The reaction MoO2Cl2 → MoO2Cl* + Cl* at a full inhibitor layer of aniline (bound by aniline → C6H6N* + H*; 3.6 per nm²) on CoSi2(111) (bare, Si-Co-Si termination) (slab cell with a surface area of 1.10 nm²) was studied in optB88-vdW//r2SCAN+rVV10 (remark: not checked against measurements; the inhibitors move aside, over an unknown barrier), where its reaction energy before product desorption, relative to the separated reactants equals -1.59 eV.